{"compound": "Ge3N4O2Si", "space_group": "P1", "system": "neutral H(i), 30 atoms per supercell, pure elements as reference", "method": "DFT-PBEsol", "E_form [eV]": 1.88}
{"compound": "Se4Ti5", "space_group": "I4/m", "system": "neutral Ti(i), supercell size: 27 atoms, chemical potential limit: Ti-rich", "method": "PET-OMAD-S (machine-learned potential)", "E_form [eV]": 0.73}
{"compound": "rhenium nitride tetrachloride (ReNCl4)", "space_group": "I4", "system": "neutral V(N), 24 atoms per supercell, pure elements as reference", "method": "PET-OMat-S (machine-learned potential)", "remark": "doubtful: it includes the strain energy of another functional's geometry", "E_form [eV]": -0.20}
{"compound": "MoReS3Se", "space_group": "P3m1", "system": "neutral Mo(Re), 24 atoms per supercell, pure elements as reference", "method": "optB88-vdW", "remark": "doubtful: it includes the strain energy of another functional's geometry", "E_form [eV]": -2.13}
{"compound": "Al2NbRu4Ti", "space_group": "R-3m", "system": "neutral C(i), 32 atoms per supercell, pure elements as reference", "method": "PET-OMat-S (machine-learned potential)", "E_form [eV]": 1.41}
{"compound": "STaTe", "space_group": "I-4m2", "system": "neutral Ta(i), 24 atoms per supercell, pure elements as reference", "method": "LAK", "remark": "doubtful: it includes the strain energy of another functional's geometry", "E_form [eV]": -0.68}
{"compound": "Na2MnCoAs2", "space_group": "P-4m2", "system": "neutral Co vacancy, 24-atom cell, from the pure elements", "method": "DFT-PBE", "remark": "doubtful", "E_form [eV]": 0.61}
{"compound": "cobalt aluminate (CoAl2O4)", "space_group": "Fd-3m", "system": "neutral V(O), 28 atoms per supercell, pure elements as reference", "method": "DFT-PBE", "remark": "doubtful: it includes the strain energy of another functional's geometry", "E_form [eV]": 5.67}
{"compound": "rock-salt barium selenide", "space_group": "Fm-3m", "system": "neutral Se(i), supercell size: 32 atoms, chemical potential limit: Ba-rich", "method": "PBE+D3(BJ)", "remark": "doubtful: it includes the strain energy of another functional's geometry", "E_form [eV]": 5.94}
{"compound": "NbRu2Ti", "space_group": "Fm-3m", "system": "neutral V(Nb), 32 atoms per supercell, pure elements as reference", "method": "PET-MAD-S 1.6 (machine-learned potential)", "E_form [eV]": 1.62}
{"compound": "TiS2", "space_group": "P-3m1", "system": "neutral O interstitial, 27-atom cell, S-rich", "method": "SevenNet-l3i5 (machine-learned potential)", "remark": "doubtful: it includes the strain energy of another functional's geometry", "E_form [eV]": -0.01}
{"compound": "skippenite (Bi2Se2Te)", "space_group": "R-3m", "system": "neutral Li interstitial, 35-atom cell, from the pure elements", "method": "PBE+D3(BJ)", "remark": "doubtful", "E_form [eV]": -1.06}
{"compound": "GeO8SiSn2", "space_group": "C2", "system": "neutral Si(Sn), 24 atoms per supercell, pure elements as reference", "method": "LAK", "remark": "doubtful: it includes the strain energy of another functional's geometry", "E_form [eV]": -4.09}
{"compound": "MoS4V", "space_group": "P-6m2", "system": "neutral v(S) (next to 3 V), 24 atoms per supercell, pure elements as reference", "method": "DFT (LDA)", "remark": "doubtful: it includes the strain energy of another functional's geometry", "E_form [eV]": 2.12}
{"compound": "Mo2S7SeW2", "space_group": "P3m1", "system": "neutral V(S) (site 2 of 7), 36 atoms per supercell, pure elements as reference", "method": "PET-OMat-S+D3(BJ) (machine-learned potential)", "E_form [eV]": 3.40}
{"compound": "ScYN2", "space_group": "P4/mmm", "system": "neutral N vacancy (next to 2 Sc and 4 Y), 32-atom cell, from the pure elements", "method": "DFT-PBEsol", "E_form [eV]": 3.38}
{"compound": "AlNi3Zn2", "space_group": "P4/mmm", "system": "neutral Zn(Al), 24 atoms per supercell, pure elements as reference", "method": "DFT (LDA)", "remark": "doubtful: it includes the strain energy of another functional's geometry", "E_form [eV]": 0.85}
{"compound": "NbN", "space_group": "I41md", "system": "neutral Nb vacancy, 36-atom cell, N-rich", "method": "DFT-PBE", "E_form [eV]": 1.39}
{"compound": "SSeTi", "system": "neutral V(Ti) in a sheet, 36 atoms per supercell, pure elements as reference", "method": "DFT-PBEsol", "remark": "doubtful", "E_form [eV]": 6.14}
{"compound": "zirconium triselenide (ZrSe3)", "space_group": "P21/m", "system": "neutral V(Zr), supercell size: 32 atoms, chemical potential limit: Se-rich", "method": "DFT-r2SCAN", "remark": "doubtful: it includes the strain energy of another functional's geometry", "E_form [eV]": 2.45}
{"compound": "GeSiW", "space_group": "I4mm", "system": "neutral Ge(Si), 27 atoms per supercell, pure elements as reference", "method": "DFT-PBEsol", "E_form [eV]": 0.57}
{"compound": "Al4C5HfZr", "space_group": "R3m", "system": "neutral V(Al) (site 3 of 4), 33 atoms per supercell, pure elements as reference", "method": "DFT-PBEsol", "remark": "doubtful: it includes the strain energy of another functional's geometry", "E_form [eV]": 6.30}
{"compound": "Ir3V", "space_group": "Pm-3m", "system": "neutral H(i), supercell size: 32 atoms, chemical potential limit: V-rich", "method": "r²SCAN+rVV10", "E_form [eV]": 0.65}
{"compound": "MoRu", "space_group": "P-6m2", "system": "neutral Mo-on-Ru antisite, 36-atom cell, Mo-rich", "method": "DFT-r2SCAN", "remark": "doubtful: it includes the strain energy of another functional's geometry", "E_form [eV]": 1.05}